phosphosilicate glass with one P to eight Si (modelled as Si32P4O74), one Kr atom, at one cell's bottleneck, in a ring of 9 Si and 9 O atoms, centred 1.37 Å from the nearest atom of the undisturbed glass, closest contact Kr to O 2.73 Å, at the transition state by r2SCAN+rVV10 (remark: the glass is a bond-switching model) => harmonic wavenumber of the guest with the glass held still (highest mode) 160 cm-1, harmonic wavenumber of the guest with the glass held still (2nd highest mode) 110 cm-1
alpha-Al₂O₃, H–vacancy complex (Hᵢ–Va_O), charge 0, spin 1/2, about C1 symmetry, nucleus: O with 4 Al at 1.80 to 2.02 Å, 2.02 Å from the atom with the most spin by HSE06 (remark: this charge is never the stable one) => net p spin on the atom (in its PAW sphere) 0.049 electrons
monoclinic ZrO₂ [P2₁/c], vacancy–vacancy complex (Va_Zr–Va_O), charge -1, spin 1/2, on the O site with 3 Zr at a mean 2.09 Å, about C1 symmetry, nucleus: Zr with 7 O at 2.04 to 2.28 Å, 4.55 Å from the atom with the most spin by r2SCAN on HSE06 geometries (remark: this charge is never the stable one; the isotropic part lacks core polarization; in a test radical the isotropic part was over 25% off the all-electron value) => axial ⁹¹Zr hyperfine coupling b (A∥ = a + 2b) -0.40 MHz
gaseous RhI3 by ωB97M-V//PBE0-D3(BJ) => ground-state spin multiplicity 1
α-cristobalite SiO2(101) with 4.9 single silanols per nm², band of the umbrella of CH3 bonded to N (2 modes per cell) at the reacting site after the step O-H* + Mo(NtBu)2(NMe2)2 → O-Mo(NtBu)2(NMe2)* + HNMe2, 1.6 nm² cell by r2SCAN+rVV10 (remark: such values missed their lab check in r2SCAN+rVV10; the product may have lower forms) => harmonic wavenumber of the band's lowest mode 1423 cm-1, harmonic wavenumber of the band's highest mode 1448 cm-1
surface reaction CH₃C(C)CH(ads) + O(ads) → CH₂C(C)CH(ads) + OH(ads) on Ru(10-15) by r2SCAN+rVV10//rev-vdW-DF2 (remark: the same calculation in rev-vdW-DF2 missed its lab check) => activation barrier from the separately adsorbed reactants 1.53 eV
a-Si₃N₄ surface bearing 4.3 NH₂ groups and 4.3 NH groups per nm², reaction [C5H9O2]* + MoO2Cl2 → Cl* + [C5H9O2]MoO2Cl at a full inhibitor layer of pivalic acid (bound by tBuCOOH + NH2* → C5H9O2* + NH3; 3.4 per nm²), less one molecule per cell,, cell footprint 1.16 nm², gas pressure set to 10 Pa by transition-state theory on optB88-vdW//r2SCAN+rVV10 (remark: not checked against measurements; from a constrained structure, not a true saddle; its edge-sharing tetrahedra may be unusually reactive; one patch of a glass that a learned potential made; the slab has a lower form; with estimated vibrations) => log10 of the rate constant of the reaction from the adsorbed state in s⁻¹ (400 °C) 2.6
CaZrO₃ in its perovskite form, film orientation: (111), biaxial strain: 0%, SG: P21/c by PBEsol (remark: not checked against measurements) => strain energy relative to the stress-free cell 11.7 meV per formula unit, mean in-plane stress (positive if tensile) 1.6 GPa
the gas-phase dissociation Pt(CO)4 → Pt(CO)3 + CO by r2SCAN-D4//ωB97X-D3(BJ) (remark: not checked against measurements) => bond dissociation energy at 0 K 0.82 eV
clean (110) facet of W, reaction Mo(C6H6)2 → C12H11Mo* + H* (by C-H scission), cell footprint 1.13 nm², gas pressure set to 10 Pa by transition-state theory on r2SCAN+rVV10 (remark: this method missed its lab check on sticking probabilities; crowded by its periodic images; the adsorbed molecule has a nearly broken bond) => Arrhenius activation energy of the reaction from the adsorbed state (250 °C) 1.29 eV, log10 of the prefactor of the reaction from the adsorbed state in s⁻¹ (250 °C) 14.7, log10 of the rate constant of the reaction from the adsorbed state in s⁻¹ (250 °C) 2.3
Al3Nb [I4/mmm], Nb on Al's site paired with interstitial Al, lowest such form found, D022 structure by PBEsol + dilute-defect thermodynamics with r2SCAN vibrations (remark: not checked against measurements) => log10 of the equilibrium concentration per lattice site at 400 °C (stoichiometric crystal) -42.0, log10 of the equilibrium concentration per lattice site at 400 °C (0.2 at.% excess Al) -51.9, log10 of the equilibrium concentration per lattice site at 400 °C (0.2 at.% excess Nb) -34.6
aqueous-phase deprotonation reaction [Ru(C₂H₃N₃)(H₂O)₅]²⁺ → [Ru(C₂H₂N₃)(H₂O)₅]⁺ + H⁺, ligand, in any protonation state: 1,2,4-triazole by ωB97M-V/SMD//B3LYP-D4 with 12 explicit outer waters (remark: this method missed its lab check; the method's mean absolute error on like measurements is 1.6 log units) => pKa at 25 °C 5.2, standard Gibbs energy of reaction at 25 °C 29.9 kJ/mol